Simulation summary

According to WC, CsRbC2N2 in Pm (1 + 1 superlattice) has a V/N of 22.7 Å3/atom.
According to DFT-HSE06, Al₂AsGaInPSb₂ in P1 ((2,2) superlattice) has a V/N of 26.2 Å3/atom.
At the DFT-PBEsol level, BaPbZn2Sb2F2 in P4mm (1 + 1 superlattice) shows an E_f of -1.30 eV/atom.
According to PET-OMat-S (machine-learned potential), FeMnNi₂ in P4/mmm ((1,1) superlattice) (remark: not the ground state) has an E_f of -0.03 eV/atom.
At the DFT-r2SCAN level, rock-salt AsIn shows an a of 5.686 Å, a density of 6.855 g/cc, a ⟨dNN⟩ of 2.843 Å and an average nearest-neighbor distance around As (CN = 6) of 2.843 Å. In the lab, AsIn (zincblende, F-43m) shows a density of 5.667 g/cm³.
At the DFT-HSE06 level, BaSrNi2Zn2Ge4 in C222 shows a mean density of states in a window of roughly ±0.4 eV centred on EF of 0.352 states/eV per atom.
At the DFT-HSE06 level, Cs3Ag2I in P4/mmm shows a calculated bandgap energy of 0.38 eV.
At the WC level, CaCu₂Sb₂Sr₃ in P-4m2 (remark: doubtful: it includes the strain energy of another functional's geometry) shows an E_f of -0.54 eV/atom.
According to MACE-MPA-0 (machine-learned potential), GeP₄SiZn₂ in Pm ((1,1) superlattice) has an isotropic shear modulus μ (Hill approximation) of 30.17 GPa, a Young's modulus E in the Hill approximation of 80.27 GPa, a VRH Poisson's ratio of 0.331, a polycrystalline longitudinal sound velocity of 5.696 km s⁻¹, a S-wave velocity of the polycrystalline material of 2.866 km s⁻¹ and a θD^el of 352.0 K.
At the DFT-r2SCAN level, Ge₂HfNbPt₂ in Pmn2₁ shows a mean density of states in a window of roughly ±0.4 eV centred on EF of 0.449 states/eV per atom.
At the DFT-r2SCAN level, MgMnO₈W₂ in P2 ((1,1) superlattice) (remark: not the ground state) shows an electron effective mass of 1.90 m₀.
At the PET-MAD-S 1.6 (machine-learned potential) level, MoWPt4 in Pmmn (2 + 2 superlattice) shows an E_f of -0.37 eV/atom.
At the WC level, Al₂MnPd in P4/mmm shows a magnetic moment of 0.51 μB per atom.
At the MS-PBEl level, AlRuTi in Pmmm ((1,1) superlattice) shows a V/N of 14.6 Å3/atom.
At the HSEsol level, Te₄VZr in P-3m1 ((1,1) superlattice) shows a largest atomic spin magnetic moment of 1.899 μ_B.
At the DFT-r2SCAN level, 1T-MnSe₂ shows a magnetic moment of 1.01 μB per atom. As measured, MnSe2 (P-3m1) has a saturation moment per atom of 1.3 μB (monolayer, film, approximate, MBE-grown on GaSe-seeded GaAs).
According to vdW-DF3-opt2, CoO₂Pt delafossite has a mean density of states in a window of roughly ±0.4 eV centred on EF of 0.225 states/eV per atom.
At the DFT (LDA) level, NiAs-type TiSe in P63/mmc shows a calculated bandgap energy of 0.00 eV.
At the DFT-r2SCAN level, BrC₂ClLa₂N₄ in P-1 ((2,2) superlattice) shows an average nearest-neighbor distance around Br (CN = 16) of 3.324 Å.
According to DFT-r2SCAN, AuNiPt₈Ru₂ in Pmm2 ((2,2) superlattice) (remark: doubtful) has a V/N of 15.1 Å3/atom.
According to HSE06+BSE, CdTiO3 in R3c has a n_BSE(589 nm) of 2.495.
At the OFR2 level, CaO₂ in I4/mmm shows a V/N of 11.9 Å3/atom.
According to DFT-PBEsol, AsBa₄PSb₂Sn₂ in P-1 ((2,2) superlattice) has a calculated bandgap energy of 0.00 eV.
At the WC level, BW₂ in I4/mcm (remark: doubtful: it includes the strain energy of another functional's geometry) shows an E_f of -0.29 eV/atom. As measured, it has a formation enthalpy of -87 kJ/mol (single crystal).